Task: estimate the GGA-PBEsol result for trigonal La$_3$Y$_2$ScO$_9$ [P3m1].
Answer: formation energy -3.5 eV per atom

Q: What does MACE-MPA-0 (machine-learned potential) give for orthorhombic Zn$_7$Cu [Fmmm]?
A: The lowest optical phonon at the zone centre (negative if imaginary) is 66.79 cm⁻¹.

Q: What does rMS-RPBEl give for LaFeAl4 [Pmma]?
A: The density of states within about 0.4 eV of the Fermi level is 0.580 states/eV per atom.

Task: estimate the SevenNet-l3i5 (machine-learned potential) result for LaAuCu2 [Cmcm].
Answer: bulk modulus 90 GPa

Task: estimate the r²SCAN result for orthorhombic MgHg$_2$SSe$_2$ [Cmc2$_1$].
Answer: shear modulus (Hill average) 15.31 GPa, Young's modulus (Hill average) 41.87 GPa, Poisson's ratio (Hill average) 0.367, longitudinal speed of sound in a polycrystal 3.409 km/s and transverse speed of sound in a polycrystal 1.562 km/s

Q: What does TM give for LiMgPdSn-type CrFeCoGe?
A: The volume is 11 Å³ per atom.

Task: estimate the r2SCAN0 result for orthorhombic Pb$_3$SeTe$_2$ [Immm].
Answer: calculated band gap 1.7 eV

Task: estimate the PET-OMat-S (machine-learned potential) result for cubic Pu$_4$BiAs$_3$ [Pm$\bar{3}$m].
Answer: volume 27 Å³ per atom

Task: estimate the r²SCAN result for cubic Cr$_3$Sn [Pm$\bar{3}$n] (constrained to the Cr$_3$Al lattice).
Answer: density of states within about 0.2 eV of the Fermi level 0.754 states/eV per atom, shear modulus (Hill average) 145.1 GPa, Young's modulus (Hill average) 385.6 GPa, elastic constant C11 614.6 GPa, elastic constant C12 253.7 GPa and elastic constant C44 125.4 GPa

Task: estimate the rVV10 result for Pb3Te2Br2 [C2/m] (+1.5% biaxial strain in the (001) plane).
Answer: calculated band gap 1.0 eV

Task: estimate the rev-vdW-DF2 result for cubic ordered Sc$_3$Mg$_{0.5}$Zn$_{0.5}$O [Fm$\bar{3}$m] (ε$_{biax}$ = +0.8% in the (110) plane).
Answer: calculated band gap 0.0 eV

Q: What does PET-OMat-S (machine-learned potential) give for hexagonal MoNi$_7$ [P$\bar{6}$m2]?
A: The bulk modulus is 214 GPa.

Task: estimate the GGA-PBEsol result for orthorhombic KHg$_2$Cl$_5$ [Immm] (remark: doubtful).
Answer: hole mass (harmonic mean over directions) 2.505 m_e

Task: estimate the r²SCAN result for monoclinic YAgCd [C2/m] (remark: doubtful: it relaxed to a cell whose proportions differ from the given one's by over 8%).
Answer: formation energy -0.3 eV per atom

Q: What does GGA-PBEsol give for V4Co5Sb5 [I-4]?
A: The formation energy is -0.3 eV per atom.

Task: estimate the SevenNet-l3i5 (machine-learned potential) result for tetragonal Be$_2$CuScTe$_4$ [I$\bar{4}$2m].
Answer: lowest optical phonon at the zone centre (negative if imaginary) 60.01 cm⁻¹